Simulation summary

Formula & Case & Theory & Remark & Bond dissociation enthalpy at 298 K [kJ/mol] & Reaction entropy at 298 K and 1 bar [J/(mol K)] \\
\hline
the gas-phase reaction ReCp(C2Me2)(CO)2 → ReCp(CO)2 + butyne & C2Me2: 2-butyne, butyne: 2-butyne & PBE0-D3(BJ) & not checked against measurements & 217.0 & 176 \\